DFT results

SevenNet-0 (machine-learned potential) run on TiV2NbO8 (titanium vanadium niobium oxide) [Cmmm, orthorhombic] finished: V/N = 11.0 Å³ per atom